Relaxed structures from a DFT study of C substituting for Si at the coincidence interface of Pnma NiSi(010) with two sheets of graphene

They can include metastable forms and reference structures, such as a clean host or a free molecule. Learned potentials proposed many of the starting structures, and made any amorphous part.

A periodic cell (C85Ni65Si64), relaxed in r2SCAN+rVV10 with the first 58 atoms held:
214
Lattice="5.0979 5.5565 0 -10.1958 11.1131 0 0.3987 -1.5391 21.9629" pbc="T T T"
C 0.135 -0.316 16.065
C -0.919 0.656 16.063
C 1.834 1.535 16.065
C -0.594 2.065 16.065
C 0.781 2.507 16.068
C -3.021 2.595 16.069
C -1.647 3.036 16.068
C 3.533 3.387 16.069
C 1.106 3.917 16.067
C -1.322 4.446 16.077
C 2.48 4.359 16.07
C 0.053 4.889 16.073
C -3.749 4.976 16.093
C -2.375 5.417 16.093
C 2.805 5.77 16.07
C -4.802 5.947 16.101
C 0.378 6.3 16.075
C 1.752 6.742 16.068
C -2.049 6.828 16.102
C -0.675 7.27 16.094
C -4.477 7.357 16.11
C -3.103 7.799 16.105
C -6.905 7.886 16.104
C -5.531 8.328 16.111
C -0.35 8.68 16.095
C -7.959 8.858 16.09
C 1.024 9.122 16.084
C -2.778 9.209 16.11
C -5.206 9.739 16.106
C -1.403 9.651 16.106
C -3.831 10.181 16.111
C -7.634 10.268 16.077
C -6.26 10.71 16.086
C -1.078 11.061 16.106
C -8.687 11.239 16.065
C -3.506 11.59 16.111
C -2.132 12.033 16.112
C -5.935 12.12 16.08
C -4.56 12.562 16.097
C -6.988 13.09 16.068
C -4.235 13.972 16.084
C -5.289 14.943 16.072
Si -0.189 -0.457 19.531
Si -2.741 3.088 19.543
Si 2.358 3.109 19.535
Si -5.304 5.098 19.546
Si -0.199 5.089 19.543
Si -2.754 8.647 19.548
Si -7.851 8.66 19.534
Si -5.306 10.656 19.54
Ni 0.627 1.664 19.604
Ni -1.927 6.532 19.612
Ni 3.173 6.527 19.611
Ni -4.482 7.213 19.619
Ni 0.625 7.204 19.621
Ni -7.029 12.102 19.615
Ni -1.935 12.096 19.614
Ni -4.481 12.772 19.607
Si -3.173 4.697 0.848
Si -5.726 6.563 0.84
Si -0.621 6.558 0.85
Si -3.179 10.263 0.842
Si -5.723 12.124 0.85
Si -0.617 1.006 0.856
Ni -2.301 2.507 0.88
Ni 0.25 3.2 0.889
Si 1.928 4.711 0.854
Ni -7.405 8.073 0.878
Ni -2.306 8.067 0.879
Ni -4.857 8.757 0.87
Ni 0.246 8.753 0.875
Si -8.271 10.27 0.854
Ni -7.402 13.63 0.886
Ni -4.851 14.318 0.885
Si 1.196 1.926 2.539
Si -1.358 3.785 2.531
Ni -4.773 5.297 2.525
Ni 0.331 5.29 2.531
Ni -2.224 5.967 2.516
Ni 2.884 5.977 2.536
Si -3.92 7.473 2.512
Si 1.194 7.473 2.521
Si -6.452 9.348 2.528
Si -1.362 9.358 2.511
Ni -9.861 10.857 2.538
Ni -4.765 10.855 2.523
Ni -7.311 11.535 2.534
Ni -2.219 11.535 2.517
Si -3.9 13.038 2.527
Si -6.452 14.909 2.53
Ni -2.322 8.066 4.135
Si -0.632 1.016 4.199
Ni -2.321 2.517 4.195
Ni 0.24 3.202 4.193
Si -3.18 4.696 4.179
Si 1.935 4.706 4.199
Si -5.738 6.567 4.192
Si -0.628 6.57 4.173
Ni -7.406 8.078 4.196
Ni -4.848 8.757 4.174
Ni 0.23 8.752 4.165
Si -8.266 10.268 4.199
Si -3.177 10.279 4.197
Si -5.704 12.117 4.199
Ni -7.395 13.636 4.189
Ni -4.851 14.312 4.178
Ni -4.783 5.286 5.814
Ni 0.323 5.288 5.819
Ni -2.237 5.976 5.811
Si -1.396 9.327 5.808
Si -6.396 9.379 5.839
Ni -9.881 10.864 5.839
Ni -7.315 11.559 5.835
Si 1.198 1.943 5.873
Si -1.373 3.782 5.871
Si 3.765 3.78 5.878
Ni 2.857 5.993 5.867
Si -3.894 7.534 5.876
Si 1.166 7.509 5.878
Ni -4.739 10.866 5.866
Ni -2.233 11.498 5.907
Si -3.902 13.053 5.876
Si -5.741 6.623 7.406
Ni -7.398 8.13 7.403
Si -0.65 1.03 7.521
Ni 2.788 2.551 7.54
Ni 0.221 3.182 7.52
Si -3.201 4.75 7.531
Si 1.902 4.696 7.521
Si -0.647 6.51 7.486
Ni -2.319 8.045 7.475
Ni 0.15 8.76 7.521
Si -8.275 10.279 7.501
Si -5.736 12.173 7.475
Ni -4.827 14.333 7.518
Ni -2.352 2.567 7.559
Ni -4.786 8.794 7.611
Si -2.961 10.299 7.844
C -1.394 9.688 8.737
Ni -4.923 5.232 8.92
Ni 0.376 -0.222 9.048
Ni 0.354 5.256 9.039
Ni 2.861 6.029 9.031
Ni -4.784 10.923 8.997
Ni -2.193 6.062 9.135
Ni -7.31 11.546 9.072
Si 1.164 1.881 9.156
Si -1.408 3.893 9.154
Si 3.697 3.993 9.171
Si -4.008 7.314 9.244
Si 1.13 7.413 9.213
Si -6.517 9.486 9.174
Si -3.437 12.757 9.216
Ni -6.264 7.365 9.497
Si -1.115 8.099 9.632
Ni -5.583 13.18 9.568
C 0.12 -0.349 12.671
C 0.444 1.061 12.681
C 1.819 1.503 12.678
C -1.983 1.59 12.699
C -0.608 2.032 12.693
C 2.143 2.913 12.679
C -0.284 3.442 12.706
C 3.517 3.357 12.67
C 1.09 3.885 12.694
C -2.711 3.971 12.729
C -1.337 4.413 12.728
C 3.842 4.766 12.678
C -3.764 4.943 12.735
C 1.415 5.294 12.702
C 2.79 5.737 12.691
C -1.013 5.823 12.74
C 0.362 6.265 12.728
C -3.439 6.352 12.745
C -5.866 6.882 12.717
C -4.491 7.324 12.735
C 0.688 7.675 12.74
C -6.92 7.854 12.705
C 2.062 8.118 12.722
C -0.364 8.647 12.749
C -4.168 8.734 12.726
C -2.794 9.177 12.733
C -6.595 9.264 12.699
C -5.22 9.706 12.707
C -9.023 9.793 12.671
C -0.041 10.057 12.733
C -7.648 10.235 12.68
C -2.469 10.586 12.717
C -1.094 11.028 12.722
C -4.896 11.115 12.691
C -7.325 11.644 12.673
C -3.521 11.558 12.702
C -5.949 12.085 12.667
C -3.196 12.968 12.697
C -5.624 13.497 12.655
C -4.248 13.94 12.674
C -2.065 6.793 12.754
C -1.741 8.204 12.75
Si -3.484 5.945 21.146
Si -6.043 7.802 21.149
Si -0.937 7.796 21.148
Si -3.491 11.513 21.149
Si 1.61 0.403 21.151
Si -0.929 2.229 21.151
Ni -4.372 3.763 21.154
Ni 0.728 3.762 21.159
Ni -1.822 4.418 21.163
Ni 3.284 4.424 21.16
Si 1.618 5.942 21.151
Ni -9.47 9.329 21.158
Ni -4.381 9.328 21.153
Ni -6.925 9.986 21.158
Ni -1.829 9.982 21.155
Si -6.031 13.355 21.155

A periodic cell (C85Ni65Si64), relaxed in r2SCAN+rVV10 with the first 58 atoms held:
214
Lattice="5.0979 5.5565 0 -10.1958 11.1131 0 0.3987 -1.5391 21.9629" pbc="T T T"
C 0.135 -0.316 16.065
C -0.919 0.656 16.063
C 1.834 1.535 16.065
C -0.594 2.065 16.065
C 0.781 2.507 16.068
C -3.021 2.595 16.069
C -1.647 3.036 16.068
C 3.533 3.387 16.069
C 1.106 3.917 16.067
C -1.322 4.446 16.077
C 2.48 4.359 16.07
C 0.053 4.889 16.073
C -3.749 4.976 16.093
C -2.375 5.417 16.093
C 2.805 5.77 16.07
C -4.802 5.947 16.101
C 0.378 6.3 16.075
C 1.752 6.742 16.068
C -2.049 6.828 16.102
C -0.675 7.27 16.094
C -4.477 7.357 16.11
C -3.103 7.799 16.105
C -6.905 7.886 16.104
C -5.531 8.328 16.111
C -0.35 8.68 16.095
C -7.959 8.858 16.09
C 1.024 9.122 16.084
C -2.778 9.209 16.11
C -5.206 9.739 16.106
C -1.403 9.651 16.106
C -3.831 10.181 16.111
C -7.634 10.268 16.077
C -6.26 10.71 16.086
C -1.078 11.061 16.106
C -8.687 11.239 16.065
C -3.506 11.59 16.111
C -2.132 12.033 16.112
C -5.935 12.12 16.08
C -4.56 12.562 16.097
C -6.988 13.09 16.068
C -4.235 13.972 16.084
C -5.289 14.943 16.072
Si -0.189 -0.457 19.531
Si -2.741 3.088 19.543
Si 2.358 3.109 19.535
Si -5.304 5.098 19.546
Si -0.199 5.089 19.543
Si -2.754 8.647 19.548
Si -7.851 8.66 19.534
Si -5.306 10.656 19.54
Ni 0.627 1.664 19.604
Ni -1.927 6.532 19.612
Ni 3.173 6.527 19.611
Ni -4.482 7.213 19.619
Ni 0.625 7.204 19.621
Ni -7.029 12.102 19.615
Ni -1.935 12.096 19.614
Ni -4.481 12.772 19.607
Si -5.722 6.567 0.842
Si -3.182 10.265 0.845
Si -0.614 1.008 0.856
Ni -2.296 2.509 0.881
Ni 0.253 3.201 0.885
Si -3.166 4.7 0.852
Si 1.935 4.71 0.855
Si -0.617 6.56 0.853
Ni -7.407 8.075 0.876
Ni -2.302 8.069 0.885
Ni -4.857 8.759 0.877
Ni 0.253 8.754 0.882
Si -8.274 10.271 0.855
Si -5.726 12.121 0.855
Ni -7.403 13.631 0.887
Ni -4.854 14.317 0.885
Si 1.194 1.933 2.545
Si -1.34 3.782 2.532
Ni -4.764 5.298 2.525
Ni 0.342 5.29 2.531
Ni -2.212 5.969 2.523
Ni 2.893 5.975 2.539
Si -3.911 7.476 2.519
Si 1.208 7.476 2.528
Si -6.458 9.353 2.529
Si -1.355 9.365 2.511
Ni -9.865 10.86 2.539
Ni -4.77 10.86 2.536
Ni -7.322 11.538 2.538
Ni -2.221 11.541 2.508
Si -3.907 13.043 2.53
Si -6.456 14.906 2.538
Ni -2.299 8.074 4.136
Si -0.617 1.003 4.224
Ni -2.294 2.51 4.195
Ni 0.252 3.197 4.213
Si -3.158 4.68 4.171
Si 1.936 4.717 4.215
Si -5.746 6.576 4.175
Si -0.605 6.568 4.177
Ni -7.416 8.083 4.189
Ni -4.849 8.766 4.173
Ni 0.239 8.751 4.172
Si -8.284 10.275 4.21
Si -3.161 10.28 4.192
Si -5.725 12.133 4.193
Ni -7.407 13.643 4.213
Ni -4.86 14.321 4.184
Ni -4.772 5.289 5.78
Ni 0.337 5.294 5.846
Ni -2.211 5.975 5.785
Si -3.872 7.501 5.812
Si -6.421 9.375 5.836
Si -1.412 9.352 5.843
Ni -4.758 10.876 5.814
Si 1.185 1.955 5.923
Si -1.342 3.77 5.897
Si 3.767 3.781 5.902
Ni 2.872 5.986 5.898
Si 1.214 7.499 5.853
Ni -9.883 10.869 5.896
Ni -2.232 11.513 5.892
Ni -7.335 11.55 5.851
Si -3.913 13.046 5.871
Si -5.71 6.61 7.376
Ni -7.383 8.078 7.423
Ni 0.232 8.795 7.413
Si -3.177 4.791 7.496
Si -0.66 6.587 7.473
Ni -2.34 8.065 7.47
Ni -4.761 8.804 7.48
Si -8.245 10.211 7.524
Si -5.756 12.128 7.47
Ni -4.831 14.297 7.543
Si -0.663 1.036 7.59
Ni 2.797 2.54 7.556
Ni -2.343 2.596 7.603
Ni 0.233 3.178 7.628
Si 1.883 4.707 7.567
Si -2.931 10.32 7.857
Ni -4.825 5.285 8.945
Ni 0.393 -0.27 9.048
Ni 0.304 5.36 9.045
Ni -4.837 10.859 8.975
Ni -2.245 6.14 9.102
Ni 2.806 6.062 9.061
Ni -7.278 11.36 9.13
Si 1.272 1.785 9.171
Si -1.435 3.989 9.154
Si 3.672 4.017 9.183
Si -4.108 7.437 9.212
Si 1.027 7.502 9.209
Si -6.392 9.23 9.223
C -1.587 10.555 9.226
Si -3.589 12.76 9.16
Si -1.126 8.727 9.359
Ni -6.465 6.961 9.579
Ni -5.719 13.143 9.564
C 0.09 -0.369 12.663
C 0.414 1.041 12.669
C 1.789 1.483 12.671
C -2.014 1.57 12.674
C -0.638 2.012 12.673
C 2.112 2.893 12.669
C 3.487 3.337 12.663
C -0.314 3.422 12.68
C 1.06 3.865 12.674
C -2.742 3.952 12.696
C -1.367 4.394 12.694
C 3.813 4.746 12.668
C -3.794 4.923 12.705
C 1.384 5.275 12.676
C 2.76 5.717 12.67
C -1.043 5.803 12.7
C 0.332 6.246 12.693
C -3.47 6.332 12.712
C -2.095 6.774 12.708
C -5.897 6.861 12.706
C -4.521 7.304 12.715
C 0.657 7.655 12.703
C -6.95 7.833 12.698
C 2.031 8.098 12.691
C -1.771 8.185 12.714
C -0.395 8.627 12.715
C -4.198 8.714 12.709
C -6.625 9.244 12.692
C -2.823 9.156 12.713
C -5.25 9.685 12.697
C -9.053 9.772 12.667
C -0.072 10.037 12.711
C -7.678 10.215 12.675
C -2.499 10.566 12.711
C -1.125 11.007 12.712
C -4.925 11.095 12.686
C -3.551 11.537 12.7
C -7.355 11.624 12.669
C -5.979 12.065 12.663
C -3.227 12.947 12.693
C -5.654 13.477 12.652
C -4.278 13.92 12.671
Si -0.928 2.232 21.149
Si -3.493 11.512 21.149
Si 1.611 0.402 21.15
Ni -4.371 3.765 21.157
Ni 0.73 3.764 21.16
Ni -1.821 4.42 21.165
Ni 3.285 4.426 21.16
Si -3.483 5.949 21.15
Si 1.619 5.945 21.153
Si -6.041 7.801 21.15
Si -0.934 7.795 21.152
Ni -9.469 9.328 21.159
Ni -4.38 9.328 21.156
Ni -6.924 9.985 21.159
Ni -1.828 9.982 21.155
Si -6.031 13.355 21.155

A periodic cell (C85Ni65Si64), relaxed in r2SCAN+rVV10 with the first 58 atoms held:
214
Lattice="5.0979 5.5565 0 -10.1958 11.1131 0 0.3987 -1.5391 21.9629" pbc="T T T"
C 0.135 -0.316 16.065
C -0.919 0.656 16.063
C 1.834 1.535 16.065
C -0.594 2.065 16.065
C 0.781 2.507 16.068
C -3.021 2.595 16.069
C -1.647 3.036 16.068
C 3.533 3.387 16.069
C 1.106 3.917 16.067
C -1.322 4.446 16.077
C 2.48 4.359 16.07
C 0.053 4.889 16.073
C -3.749 4.976 16.093
C -2.375 5.417 16.093
C 2.805 5.77 16.07
C -4.802 5.947 16.101
C 0.378 6.3 16.075
C 1.752 6.742 16.068
C -2.049 6.828 16.102
C -0.675 7.27 16.094
C -4.477 7.357 16.11
C -3.103 7.799 16.105
C -6.905 7.886 16.104
C -5.531 8.328 16.111
C -0.35 8.68 16.095
C -7.959 8.858 16.09
C 1.024 9.122 16.084
C -2.778 9.209 16.11
C -5.206 9.739 16.106
C -1.403 9.651 16.106
C -3.831 10.181 16.111
C -7.634 10.268 16.077
C -6.26 10.71 16.086
C -1.078 11.061 16.106
C -8.687 11.239 16.065
C -3.506 11.59 16.111
C -2.132 12.033 16.112
C -5.935 12.12 16.08
C -4.56 12.562 16.097
C -6.988 13.09 16.068
C -4.235 13.972 16.084
C -5.289 14.943 16.072
Si -0.189 -0.457 19.531
Si -2.741 3.088 19.543
Si 2.358 3.109 19.535
Si -5.304 5.098 19.546
Si -0.199 5.089 19.543
Si -2.754 8.647 19.548
Si -7.851 8.66 19.534
Si -5.306 10.656 19.54
Ni 0.627 1.664 19.604
Ni -1.927 6.532 19.612
Ni 3.173 6.527 19.611
Ni -4.482 7.213 19.619
Ni 0.625 7.204 19.621
Ni -7.029 12.102 19.615
Ni -1.935 12.096 19.614
Ni -4.481 12.772 19.607
Si -3.151 4.686 0.841
Si -5.726 6.564 0.828
Si -3.183 10.25 0.833
Si -8.286 10.285 0.849
Si -5.733 12.139 0.84
Si -0.607 1.012 0.862
Ni -2.29 2.506 0.885
Ni 0.255 3.209 0.894
Si 1.937 4.725 0.863
Si -0.608 6.547 0.851
Ni -7.411 8.079 0.873
Ni -2.295 8.051 0.857
Ni 0.261 8.74 0.868
Ni -4.859 8.752 0.866
Ni -7.406 13.649 0.89
Ni -4.86 14.33 0.883
Ni -4.755 5.271 2.486
Ni 0.344 5.292 2.54
Ni -2.207 5.949 2.519
Si -3.907 7.441 2.478
Si 1.218 7.476 2.532
Si -1.339 9.331 2.486
Si -6.473 9.391 2.488
Ni -4.784 10.868 2.514
Ni -2.222 11.524 2.48
Ni -7.322 11.568 2.518
Si -3.921 13.037 2.511
Si -6.446 14.924 2.55
Si 1.198 1.961 2.563
Si -1.345 3.778 2.551
Ni 2.904 5.987 2.555
Ni -9.857 10.887 2.557
Si -5.715 6.545 4.134
Ni -2.312 8.019 4.103
Ni -7.405 8.085 4.097
Ni -4.876 8.734 4.111
Si -3.173 10.179 4.07
Ni -2.289 2.527 4.229
Ni 0.254 3.221 4.236
Si -3.194 4.709 4.207
Si 1.925 4.764 4.242
Si -0.616 6.543 4.199
Ni 0.248 8.742 4.168
Si -8.26 10.316 4.212
Si -5.753 12.165 4.189
Ni -7.402 13.682 4.236
Ni -4.831 14.345 4.173
Si -0.595 1.015 4.267
Ni -2.234 11.462 5.638
Ni -4.756 10.863 5.716
Si 3.811 3.882 5.829
Ni -2.255 5.977 5.845
Si -3.939 7.473 5.788
Si -1.388 9.298 5.779
Si -6.464 9.35 5.766
Si 1.206 1.996 5.939
Si -1.35 3.793 5.937
Ni -4.824 5.325 5.881
Ni 0.326 5.311 5.884
Ni 2.891 6.039 5.929
Si 1.206 7.524 5.875
Ni -7.316 11.505 5.943
Si -3.734 13.107 5.851
Ni -9.782 10.905 5.999
Si -3.176 10.268 7.341
Ni 2.906 2.557 7.394
Si -6.152 6.729 7.375
Ni -2.417 8.098 7.436
Ni -4.904 8.776 7.353
Ni 0.188 8.802 7.43
C -8.486 10.265 7.408
Si -5.524 12.201 7.376
Ni -4.74 14.384 7.447
Si -0.66 6.643 7.471
Si -0.644 1.151 7.617
Si 1.946 4.697 7.573
Si -3.279 4.851 7.629
Ni -2.344 2.652 7.654
Ni 0.288 3.206 7.676
Ni -7.419 8.671 7.756
Ni -7.181 11.087 8.486
Ni -5.235 5.263 8.827
Ni -9.632 10.875 8.792
Ni 0.346 5.397 9.015
Ni 2.85 6.061 9.039
Si -4.232 7.311 9.041
Ni -4.563 10.932 8.998
Si 3.804 4.04 9.143
Si -1.409 4.098 9.118
Ni -2.208 6.284 9.12
Si 1.694 1.743 9.17
Si 1.07 7.516 9.205
Si -3.686 13.022 9.268
Si -1.14 8.557 9.4
Si -5.987 9.352 9.495
Ni -5.963 13.053 9.466
Ni -6.502 7.216 9.624
Si -2.35 10.722 9.607
C 0.153 -0.321 12.686
C 0.478 1.089 12.68
C 1.853 1.531 12.693
C -1.95 1.618 12.677
C -0.574 2.06 12.675
C 2.177 2.942 12.691
C 3.551 3.384 12.699
C -0.25 3.47 12.683
C 1.124 3.913 12.682
C -2.678 3.999 12.708
C -1.303 4.442 12.7
C 3.876 4.793 12.686
C -3.731 4.971 12.732
C 1.448 5.322 12.683
C 2.823 5.765 12.676
C -0.979 5.851 12.716
C 0.396 6.293 12.705
C -3.406 6.38 12.746
C -2.031 6.822 12.74
C 0.72 7.703 12.718
C 2.095 8.146 12.699
C -0.332 8.675 12.75
C -8.99 9.821 12.709
C -7.615 10.264 12.726
C -7.291 11.673 12.714
C -5.915 12.115 12.728
C -5.591 13.526 12.716
C -4.216 13.968 12.733
C -5.833 6.909 12.771
C -4.458 7.352 12.767
C -6.887 7.881 12.769
C -1.707 8.232 12.762
C -4.134 8.761 12.777
C -2.76 9.202 12.783
C -6.562 9.292 12.759
C -5.186 9.734 12.771
C -0.008 10.085 12.754
C -2.436 10.613 12.787
C -4.862 11.144 12.764
C -1.06 11.055 12.779
C -3.49 11.586 12.783
C -3.165 12.995 12.766
Si -3.483 5.939 21.14
Si 1.623 5.938 21.148
Si -6.044 7.807 21.146
Si -0.932 7.795 21.144
Si -3.494 11.516 21.15
Si 1.609 0.412 21.156
Si -0.923 2.228 21.15
Ni -4.369 3.759 21.151
Ni 0.735 3.76 21.155
Ni -1.815 4.415 21.158
Ni 3.289 4.427 21.16
Ni -9.472 9.334 21.155
Ni -4.382 9.33 21.154
Ni -6.929 9.992 21.153
Ni -1.832 9.982 21.156
Si -6.034 13.36 21.152

A periodic cell (C84Ni65Si65), relaxed in r2SCAN+rVV10 with the first 58 atoms held:
214
Lattice="5.0979 5.5565 0 -10.1958 11.1131 0 0.3987 -1.5391 21.9629" pbc="T T T"
C 0.135 -0.316 16.065
C -0.919 0.656 16.063
C 1.834 1.535 16.065
C -0.594 2.065 16.065
C 0.781 2.507 16.068
C -3.021 2.595 16.069
C -1.647 3.036 16.068
C 3.533 3.387 16.069
C 1.106 3.917 16.067
C -1.322 4.446 16.077
C 2.48 4.359 16.07
C 0.053 4.889 16.073
C -3.749 4.976 16.093
C -2.375 5.417 16.093
C 2.805 5.77 16.07
C -4.802 5.947 16.101
C 0.378 6.3 16.075
C 1.752 6.742 16.068
C -2.049 6.828 16.102
C -0.675 7.27 16.094
C -4.477 7.357 16.11
C -3.103 7.799 16.105
C -6.905 7.886 16.104
C -5.531 8.328 16.111
C -0.35 8.68 16.095
C -7.959 8.858 16.09
C 1.024 9.122 16.084
C -2.778 9.209 16.11
C -5.206 9.739 16.106
C -1.403 9.651 16.106
C -3.831 10.181 16.111
C -7.634 10.268 16.077
C -6.26 10.71 16.086
C -1.078 11.061 16.106
C -8.687 11.239 16.065
C -3.506 11.59 16.111
C -2.132 12.033 16.112
C -5.935 12.12 16.08
C -4.56 12.562 16.097
C -6.988 13.09 16.068
C -4.235 13.972 16.084
C -5.289 14.943 16.072
Si -0.189 -0.457 19.531
Si -2.741 3.088 19.543
Si 2.358 3.109 19.535
Si -5.304 5.098 19.546
Si -0.199 5.089 19.543
Si -2.754 8.647 19.548
Si -7.851 8.66 19.534
Si -5.306 10.656 19.54
Ni 0.627 1.664 19.604
Ni -1.927 6.532 19.612
Ni 3.173 6.527 19.611
Ni -4.482 7.213 19.619
Ni 0.625 7.204 19.621
Ni -7.029 12.102 19.615
Ni -1.935 12.096 19.614
Ni -4.481 12.772 19.607
Si -3.165 4.693 0.845
Si -5.727 6.563 0.837
Si -3.176 10.253 0.836
Si -5.73 12.134 0.838
Si -0.613 1.012 0.856
Ni -2.298 2.508 0.881
Ni 0.251 3.206 0.887
Si 1.93 4.717 0.857
Si -0.615 6.552 0.852
Ni -7.407 8.076 0.875
Ni -2.302 8.059 0.869
Ni 0.251 8.746 0.875
Ni -4.858 8.754 0.868
Si -8.276 10.278 0.851
Ni -7.405 13.638 0.885
Ni -4.855 14.325 0.875
Si 1.196 1.944 2.547
Si -1.344 3.78 2.537
Ni -4.769 5.282 2.508
Ni 0.338 5.29 2.541
Ni -2.216 5.962 2.518
Ni 2.892 5.981 2.54
Si -3.91 7.459 2.5
Si 1.202 7.473 2.528
Si -1.357 9.338 2.51
Si -6.462 9.366 2.509
Ni -9.862 10.87 2.538
Ni -4.772 10.861 2.504
Ni -7.317 11.549 2.528
Ni -2.226 11.528 2.505
Si -3.91 13.043 2.513
Si -6.452 14.916 2.531
Ni -7.411 8.085 4.148
Ni -4.867 8.743 4.148
Si -3.189 10.236 4.144
Si -0.614 1.014 4.221
Ni -2.299 2.514 4.199
Ni 0.252 3.204 4.22
Si -3.173 4.69 4.178
Si 1.944 4.721 4.217
Si -5.734 6.557 4.159
Si -0.629 6.558 4.188
Ni -2.325 8.051 4.151
Ni 0.237 8.743 4.169
Si -8.269 10.288 4.202
Si -5.712 12.146 4.175
Ni -7.396 13.654 4.206
Ni -4.852 14.333 4.17
Ni -4.789 5.262 5.811
Ni 0.329 5.287 5.837
Ni -2.245 5.962 5.832
Si -3.945 7.46 5.835
Si -1.391 9.315 5.823
Si -6.426 9.377 5.799
Ni -4.763 10.87 5.826
Ni -2.257 11.514 5.766
Ni -7.29 11.572 5.849
Si 1.22 1.959 5.91
Si -1.372 3.784 5.898
Si 3.789 3.788 5.898
Ni 2.88 5.997 5.895
Si 1.209 7.503 5.858
Ni -9.858 10.881 5.878
Si -3.902 13.075 5.853
Si -5.879 6.473 7.411
Ni -7.394 8.14 7.388
Si -3.185 10.198 7.444
Si 1.912 4.706 7.548
Si -0.626 6.581 7.462
Ni -2.377 8.036 7.456
Ni -4.881 8.683 7.544
Ni 0.209 8.772 7.45
Si -8.222 10.278 7.518
Si -5.66 12.137 7.524
Ni -4.796 14.332 7.537
Si -0.644 1.051 7.566
Ni 2.844 2.544 7.57
Ni -2.341 2.603 7.604
Ni 0.246 3.197 7.571
Si -3.239 4.804 7.606
Ni -5.059 5.183 9.025
Ni 0.352 5.332 9.046
Ni 2.842 6.061 9.049
Ni 0.414 -0.233 9.052
Si -1.397 3.976 9.146
Ni -2.122 6.171 9.13
Ni -4.597 10.907 9.098
Ni -7.245 11.515 9.09
Si 1.229 1.857 9.162
Si 3.702 4.029 9.177
Si -4.038 7.254 9.153
Si 1.073 7.47 9.216
Si -6.409 9.469 9.214
Si -3.475 12.987 9.274
Si -1.136 8.525 9.408
Ni -6.308 7.277 9.517
Si -2.232 10.759 9.602
Ni -5.613 13.202 9.601
C 0.14 -0.322 12.682
C 0.465 1.087 12.684
C 1.839 1.53 12.687
C -1.963 1.617 12.69
C -0.588 2.059 12.686
C 2.163 2.94 12.683
C 3.537 3.384 12.681
C -0.264 3.469 12.695
C 1.11 3.911 12.687
C -2.692 3.998 12.723
C -1.317 4.44 12.716
C 3.863 4.793 12.683
C -3.743 4.97 12.745
C 1.435 5.321 12.692
C -0.992 5.85 12.729
C 2.81 5.764 12.684
C 0.382 6.292 12.716
C 0.707 7.702 12.73
C 2.082 8.145 12.712
C -6.574 9.291 12.741
C -5.199 9.732 12.75
C -9.002 9.819 12.697
C -7.627 10.262 12.711
C -4.875 11.142 12.738
C -7.304 11.671 12.696
C -5.928 12.112 12.7
C -3.176 12.995 12.749
C -5.604 13.524 12.683
C -4.227 13.967 12.71
C -3.419 6.379 12.757
C -2.044 6.82 12.751
C -5.846 6.909 12.771
C -4.471 7.35 12.769
C -6.898 7.881 12.757
C -1.72 8.231 12.767
C -0.345 8.673 12.757
C -4.147 8.76 12.768
C -2.773 9.202 12.778
C -0.02 10.084 12.761
C -2.448 10.613 12.778
C -1.072 11.056 12.78
C -3.502 11.586 12.764
Si -0.927 2.23 21.149
Si -3.485 5.942 21.143
Si 1.618 5.941 21.15
Si -6.044 7.804 21.147
Si -0.935 7.794 21.147
Si -3.491 11.512 21.146
Si 1.609 0.406 21.152
Ni -4.371 3.761 21.155
Ni 0.73 3.762 21.156
Ni -1.82 4.417 21.161
Ni 3.285 4.427 21.161
Ni -9.471 9.332 21.157
Ni -4.381 9.327 21.156
Ni -6.927 9.988 21.154
Ni -1.829 9.981 21.156
Si -6.034 13.359 21.151
